Simulation summary

hybrid DFT (HSE06) run on monoclinic hafnium dioxide in P21/c, C incorporated on the O sublattice neighboring Sn incorporated on the Hf sublattice (CO–SnHf), net charge +1, electron spin 1/2, host O site with 3 bonds to Hf averaging 2.08 Å, symmetry close to C1 (remark: this charge is never the stable one) finished: total spin population on the C atoms = 0.69 electrons, total spin population on the Hf atoms = 0.10 electrons, total spin population on the O atoms = 0.21 electrons, total spin population on the Sn atoms = -0.01 electrons